Computed values

Q: What does WC give for BiTi4N2S in P-6m2?
A: The DOS near EF (about ±0.2 eV) is 0.518 states/eV per atom.

Task: estimate the MACE-MPA-0+D3(BJ) (machine-learned potential) result for a phosphorus dopant on an antimony site (next to 4 Se and 2 Te) in Bi4Sb2Se4Te5 in P1 (1/4 substitution).
Answer: ΔE_sub 1.1 eV

Task: estimate the optB88-vdW result for a neutral rhodium antisite on the magnesium site in ZnCuRhY3Mg3 in P3 (27-atom host supercell).
Answer: DOS near EF (about ±0.4 eV) 0.751 states/eV per atom

Task: estimate the DFT (r2SCAN) result for Si substituting for P (site 4 of 5) in In4Al2NP5 in Pm (1 in 10) (remark: doubtful: the moment doesn't fit the electron count, so bands are partly filled on this k-mesh).
Answer: computed E_gap (HOMO-LUMO) 0.000 eV